crystal; space group; system; theory; remark; result
ZrTiH4; C2/m; W(Zr), 1-in-4 replacement; PET-MAD-S 1.6 (machine-learned potential); doubtful; substitution energy E_sub 2.7 eV
Nb6SiC2N3; Amm2; -; GGA-PBEsol; -; N(E) within ~0.4 eV of E_F 0.517 states/eV per atom